First-principles data

- Co4CuAg (P4/mmm), 1 + 1 superlattice: AM05 (remark: doubtful: it includes the strain energy of another functional's geometry) formation energy 0.22 eV atom⁻¹
- trigonal ordered ZrSnS2.5SeTe0.5 (P3m1), SL with (m, n) = (4, 4): BEEF-vdW (remark: doubtful: it includes the strain energy of another functional's geometry) formation energy -0.88 eV atom⁻¹
- orthorhombic CrMnTi4 (Cmme), SL with (m, n) = (2, 2): r2SCAN formation energy 0.01 eV atom⁻¹
- BaSrAu3Al4As (P-4m2), 2 + 2 superlattice: PBEsol formation energy -0.63 eV atom⁻¹
- A15 PdV3: PET-OMAD-S (machine-learned potential) formation energy -0.17 eV atom⁻¹
- tetragonal HfNW2 (P4/nmm): PBEsol formation energy -0.88 eV atom⁻¹
- tetragonal IrRu2Zr3 (P4/mmm): r2SCAN+rVV10 (remark: doubtful: it includes the strain energy of another functional's geometry) formation energy -0.78 eV atom⁻¹
- monoclinic MgPb2S4Sn (C2/m): PBEsol formation energy -0.72 eV atom⁻¹